We ran MACE-MPA-0 (machine-learned potential) on the hafnium zirconium nitride HfZr3N [Pm-3m, No. 221] and found that its GH is 60.32 GPa, its Young's modulus (Voigt–Reuss–Hill average) is 157.3 GPa, its elastic stiffness constant C11 is 191.8 GPa, its elastic stiffness constant C12 is 104.4 GPa, its elastic stiffness constant C44 is 74.85 GPa and its Voigt-Reuss-Hill Poisson ratio ν_VRH is 0.304. We ran r2SCAN on ordered RbAuSe0.5Te0.25S0.25 [Imm2, No. 44] and found that its harmonic mean of the directional hole effective masses is 0.790 m_e, its ω_max(Γ) of the simulation cell is 321.3 cm-1 and its Rb2Au2SeTe–Rb2Au2SeS mixing energy (Amm2 endmembers as reference) is 1.965 meV per atom. We ran r2SCAN on Hf4CN [Cmmm, No. 65] and found that its length of lattice vector a is 7.578 Å, its b-axis lattice constant is 7.591 Å, its length of lattice vector c is 3.299 Å, its density ρ is 12.95 g/cm³ and its mean nearest-neighbour (NN) spacing is 2.248 Å. We ran r²SCAN+SOC on AlGeP [P3m1, No. 156] and found that its calculated energy gap is 0.92 eV. When the hafnium nitride Hf3N4 [R-3m, No. 166] is calculated with AM05, the formation energy per atom is -1.85 eV atom⁻¹. We ran PET-OMAD-S (machine-learned potential) on intermetallic HfPtGa [P-6m2, No. 187] (remark: without LO-TO splitting) and found that its ω_max(Γ) is 228 cm-1. We ran v2-sregTM on the lanthanum indium germanide La2InGe [P4/mmm, No. 123] and found that its DOS within ~0.2 eV of EF is 0.700 states/eV per atom and its average Fermi velocity is 3.607 10⁵ m/s. We ran PET-OMat-S (machine-learned potential) on the sodium indium phosphide Na3InP2 [Ibam, No. 72] ((001) biaxial strain, ε∥ = -3%, ε⊥ = 0) and found that its strain energy Es is 7.662 meV per atom and its average of the two in-plane principal stresses (tension taken as positive) is -1.553 GPa. When α-Ga2O3 is calculated with PBEsol, the calculated energy gap is 2.67 eV. When it is measured, the band gap is 5.1 eV (α, corundum). When the magnesium platinum gold antimonide Mg4Pt3AuSb4 [P-43m, No. 215] is calculated with PBEsol, the Debye temperature from elastic constants is 246.4 K. We ran GFN1-xTB (tight binding) on the lead germanide PbGe7 [I-42m, No. 121] and found that its elastic stiffness constant C33 is 93.67 GPa, its elastic stiffness constant C44 is 34.65 GPa, its Voigt-Reuss-Hill Poisson ratio ν_VRH is 0.306, its polycrystalline longitudinal elastic wave velocity vl is 4.266 km s⁻¹, its polycrystalline transverse sound velocity is 2.255 km s⁻¹ and its Debye temperature from elastic constants is 253.0 K. We ran BLYP on CdZn3Pb2O8 [R-3m] and found that its calculated energy gap is 0.00 eV. We ran MS2 on the sodium yttrium silver selenide NaY2AgSe4 [P2/m, No. 10] (remark: doubtful) and found that its harmonic mean of the directional hole effective masses is 0.604 m_e. We ran PBEsol on CdZnGeS4 [I-4, No. 82] and found that its Debye temperature from elastic constants is 284.9 K. When ordered Sc0.25Ga0.25Al0.5N [P3m1, No. 156] is calculated with TASK, the CBM effective mass is 0.89 m_e. When NaGdSe2 [R-3m] (-2.4% biaxial strain in the (0001) plane) is calculated with PET-OMat-S (machine-learned potential) (remark: without LO-TO splitting), the ω_max(Γ) is 187 cm-1.